Simulation summary

formula & space group & theory & remark & formation energy [eV per atom] \\
\hline
orthorhombic Fe$_7$Co & Pmmm & r2SCAN & - & -0.07 \\
monoclinic ordered NiMo$_{0.75}$W$_{0.25}$Se$_4$ & C2 & r2SCAN & - & -0.29 \\
orthorhombic TaMo$_3$Se$_8$ & Imm2 & vdW-DF2 & doubtful: it includes the strain energy of another functional's geometry & -0.47 \\
ScInPbBr6 & P312 & HSE06 & doubtful: it includes the strain energy of another functional's geometry & -1.40 \\
rhombohedral Sn$_7$S$_2$Se$_2$Te$_3$ & R-3m & r2SCAN & - & -0.33 \\
tetragonal BaNa$_2$HfSe$_4$ & I-42m & PET-OMAD-S (machine-learned potential) & - & -1.36 \\
tetragonal Ti$_2$CoCu & I4/mmm & PBEsol & - & -0.13 \\
tetragonal Tl$_2$HCl & P4/mmm & PBEsol & - & -0.16 \\